Simulation summary

HSE06 on r²SCAN geometries run on amorphous In-Ga-Zn oxide (In:Ga:Zn = 10:1:1), O atom (bonded to 3 In; 2.63 Å from the defect) at interstitial H (charge -1; as H on metal; nearest metals In at 1.9 Å, In at 1.9 Å, In at 2.4 Å, Zn at 2.7 Å and In at 3.0 Å) (remark: such values missed their lab check; a learned potential made the glass; usually not the lowest form at this charge) finished: quadrupole coupling C_Q of ¹⁷O = 4.75 MHz
r²SCAN molecular dynamics run on bare monoclinic HfO2(-111), one impact of a neutral 50 eV Ar atom, incident along the normal, aimed at a point 0.1 Å from the highest atom, which is O, on a line that passes 0.10 Å from O at the top and 1.82 Å from Hf 0.9 Å below the top, slab at 0 K, depths below the host's highest atom, negative above it (remark: one trajectory, not a mean) finished: gain in potential energy (at 230.4 fs) = 18.09 eV, gain in potential energy (at 272.3 fs) = 20.17 eV
r2SCAN run on amorphous In-Ga-Zn oxide (In:Ga:Zn = 1:4:1), Ga atom (bonded to 6 O at 1.92 to 2.07 Å), defect-free, quenched sample 1 (remark: such values missed their lab check; a learned potential made the glass) finished: quadrupole coupling C_Q of ⁷¹Ga = -9.4 MHz, field-gradient asymmetry η = 0.73
HSE06 on r²SCAN geometries run on low-density a-InGaZnO4 (ρ = 5.24 g/cm³), O atom (bonded to 1 In, 1 Ga and 1 Zn at 1.85 to 2.03 Å), defect-free, quenched sample 1 (remark: such values missed their lab check; a learned potential made the glass) finished: quadrupole coupling C_Q of ¹⁷O = 6.11 MHz